1. SiO2 (amorphous), one CH4 molecule, guest stationary in the most stable position of one cell, its centre 3.01 Å from the nearest atom of the empty glass, nearest guest–host pair H–O at 2.68 Å: r2SCAN+rVV10 (remark: a learned potential made the glass) 7th highest harmonic eigenfrequency of the guest with the glass immobilised 1320 cm^-1, 8th highest harmonic eigenfrequency of the guest with the glass immobilised 1310 cm^-1, 9th highest harmonic eigenfrequency of the guest with the glass immobilised 1300 cm^-1, 10th highest harmonic eigenfrequency of the guest with the glass immobilised 230 cm^-1, 11th highest harmonic eigenfrequency of the guest with the glass immobilised 180 cm^-1, 12th highest harmonic eigenfrequency of the guest with the glass immobilised 160 cm^-1